GaAl7N8 in Cm, Mn on Ga's site, an ordered alloy; HSE06 (remark: this method missed its lab check); highest stable charge state 2 e; q_min (lowest stable charge state) -1 e